SiO2(101) (α-cristobalite, 4.9 single silanols/nm²), band of the bend of OH bonded to Hf (2 modes per cell) at the reacting site before the step Hf-O-H* + Hf(NMe2)4 → Hf-O-Hf(NMe2)3* + HNMe2 (earlier: HfCl4 binds at O-H and loses Cl as HCl, then H2O replaces the grafted group's Cl with OH, releasing HCl (three times)), simulation cell of 1.6 nm²
functional: r2SCAN+rVV10
remark: less sure, as it couples to atoms that were held
contribution of the assigned motion to the band: 58 %